When a vacancy of O in rutile TiO2 (P42/mnm) (charge +1, spin 1/2, about Cs symmetry, nucleus: Ti with 6 O at 1.87 to 2.02 Å, 2.82 Å from the atom with the most spin) is calculated with DD-PBE0 on HSE06 geometries (remark: not checked against measurements; the defect's images may have set the spin's place; its structure isn't quite that of the measured centre), the quadrupole coupling eQVzz/h of ⁴⁷Ti is 26.2 MHz.
When substitutional Cu on the Ti site (Cu_Ti) in tetragonal SrTiO₃ (I4/mcm, #140) (charge -1, spin 1, about C1 symmetry, nucleus: Ti with 6 O at 1.91 to 2.01 Å, 3.9 Å from the atom with the most spin, mean of 3 alike) is calculated with DD-PBE0 on HSE06 geometries (remark: not checked against measurements; some of the distortion may be the host's own), the quadrupole coupling eQVzz/h of ⁴⁷Ti is -4.67 MHz.
We ran DD-PBE0 on HSE06 geometries on the vacancy–Ti complex (V_Ga–Ti_Ga) in β-Ga₂O₃ (charge 0, spin 1, on the Ga site with 4 O at a mean 1.84 Å and the Ga site with 4 O at a mean 1.84 Å, about C2h symmetry, nucleus: Ti with 6 O at 1.96 to 1.97 Å, part of the defect, 3.71 Å from the atom with the most spin) (remark: not checked against measurements; the sign means little, as η is near 1) and found that its quadrupole coupling eQVzz/h of ⁴⁷Ti is -19.8 MHz.
When the H–Ti complex (Hᵢ–Ti_Si) in β-Si₃N₄ (charge -2, spin 1/2, about Cs symmetry, nucleus: Ti with 1 H at 1.78 Å and 4 N at 1.93 to 2.07 Å, part of the defect and with the most spin) is calculated with HSE06 (remark: not checked against measurements), the quadrupole coupling eQVzz/h of ⁴⁷Ti is -51.4 MHz and the field-gradient asymmetry η is 0.82.
We ran HSE06 on Ti on Zr's site in monoclinic ZrO2 (P21/c) (charge -2, spin 1, about C1 symmetry, nucleus: Ti with 7 O at 2.15 to 2.35 Å, part of the defect and with the most spin) (remark: not checked against measurements) and found that its quadrupole coupling eQVzz/h of ⁴⁷Ti is -20.1 MHz and its field-gradient asymmetry η is 0.81.
We ran r2SCAN on HSE06 geometries on a Ti interstitial defect (Tiᵢ) in 4H-SiC (4H polytype, charge +3, spin 1/2, about Cs symmetry, nucleus: Ti with 6 C at 1.96 to 2.42 Å and 6 Si at 2.23 to 2.54 Å, part of the defect and with the most spin) (remark: not checked against measurements; a mean over unlike nuclei or directions) and found that its quadrupole coupling eQVzz/h of ⁴⁷Ti is 35.0 MHz.
When the O–Ti complex (Oᵢ–Ti_In) in c-In₂O₃ (charge 0, spin 1/2, on the In site with 6 O at a mean 2.19 Å, about C1 symmetry, nucleus: Ti with 7 O at 1.85 to 2.23 Å, part of the defect, 1.85 Å from the atom with the most spin) is calculated with DD-PBE0 on HSE06 geometries (remark: not checked against measurements; this charge is never the stable one), the quadrupole coupling eQVzz/h of ⁴⁷Ti is -38.6 MHz.
We ran r2SCAN on HSE06 geometries on a Ti interstitial defect (Tiᵢ) in wurtzite GaN (P6₃mc, #186) (charge +1, spin 3/2, about C3v symmetry, nucleus: Ti with 6 N at 2.18 to 2.38 Å and 6 Ga at 2.34 to 2.56 Å, part of the defect and with the most spin) (remark: not checked against measurements; the ground state is unsure) and found that its quadrupole coupling eQVzz/h of ⁴⁷Ti is 6.28 MHz.
We ran HSE06 on Ti on Hf's site next to a vacancy of O in monoclinic HfO2 (P21/c) (charge +1, spin 1/2, on the O site with 3 Hf at a mean 2.08 Å, about C1 symmetry, nucleus: Ti with 6 O at 1.96 to 2.28 Å, part of the defect and with the most spin) (remark: not checked against measurements) and found that its quadrupole coupling eQVzz/h of ⁴⁷Ti is -42.0 MHz and its field-gradient asymmetry η is 0.56.